HfO2 in Pca21, Si on Hf's site, charge -1, spin 1/2, about C1 symmetry
functional: PBEsol on HSE06 geometries
remark: the electron may be partly the host's own
N↑ − N↓ summed over all Hf atoms: 0.08 electrons
N↑ − N↓ summed over all O atoms: 0.37 electrons
N↑ − N↓ summed over all Si atoms: 0.55 electrons

HfZrO4 in Pc, interstitial O, polar orthorhombic, layer-by-layer Hf/Zr ordering on (001), defect charge +1, total spin 1/2, defect point group ≈ C1
functional: hybrid DFT (HSE06)
remark: this charge is never the stable one
N↑ − N↓ summed over all Hf atoms: -0.01 electrons
N↑ − N↓ summed over all O atoms: 1.01 electrons
N↑ − N↓ summed over all Zr atoms: -0.01 electrons